Task: estimate the DFT (PBEsol) result for the band of the O-H stretch of OH bonded to Si (one mode per cell) at the reacting site after the step Hf-O-H* + ZrCl4 → Hf-O-ZrCl3* + HCl (earlier: HfCl4 binds at O-H and loses Cl as HCl, then H2O replaces the grafted group's Cl with OH, releasing HCl (three times)) on α-cristobalite SiO2(101) slab bearing 4.9 single silanols (≡Si-OH) per square nanometer of surface (computational cell 1.6 nm² in area) (remark: the product may have lower forms).
Answer: mean length of the stretching bonds 0.975 Å

Task: estimate the rev-vdW-DF2 result for the band of the Ga-O stretch of OH bonded to Ga (the higher in wavenumber of 2 such; one mode per cell) at the reacting site after the step O-ZrCl3* + H2O → O-ZrCl2(OH)* + HCl (earlier: ZrCl4 binds at O-H and loses Cl as HCl) on amorphous InGaZnO4 with 6.9 OH/nm² (computational cell 1.2 nm² in area) (remark: one small patch, and a learned potential made the glass; other bonds also changed, which the equation doesn't show; the product may have lower forms).
Answer: mean length of the stretching bonds 1.804 Å

Q: What does rev-vdW-DF2 give for the band of the Al-O stretch of O bonded to three Al and Hf (mixed with the motion of the slab's own bonds; antisymmetric Al-O stretch of O bonded to two Al and Hf; one mode per cell) at the reacting site before the step HfCl3* → HfCl2* + Cl* (earlier: HfCl4 dissociates at its bond to Cl) on Al2O3(0001) (α phase, bare surface) (computational cell 1.4 nm² in area) (remark: other bonds also changed, which the equation doesn't show)?
A: The mean length of the stretching bonds is 1.855 Å.